* MgBeTe2 in Pna21: r2SCAN meta-GGA formation energy from the elements -0.72 eV atom⁻¹
* half-Heusler HfRhSb, temperature: 300, mass of: Hf, mass: 232.0: Boltzmann equation in r2SCAN, with Hf's mass set to 232 off-diagonal share of the phonon thermal conductivity at 300 K from r2SCAN Boltzmann transport with one atomic species assigned a different mass 0.30 %, relative weight of four-phonon processes in the scattering of heat-conducting phonons at 300 K after changing the mass of one atomic species (r2SCAN Boltzmann transport) 2.7 %, phonon MFP at 50% κL accumulation at 300 K from the r2SCAN BTE with the atomic mass of one element modified 58.1 nm, a-axis lattice thermal conductivity κ_lat at 300 K with mass substitution on one element (r2SCAN, phonon BTE) 15.20 W m⁻¹ K⁻¹, phonon thermal conductivity along the b axis at T = 300 K from r²SCAN Boltzmann transport calculations with the mass of one atomic species modified 15.20 W m⁻¹ K⁻¹, phonon thermal conductivity in the c direction at 300 K from the BTE with r2SCAN force constants and one element assigned a different mass 15.20 W m⁻¹ K⁻¹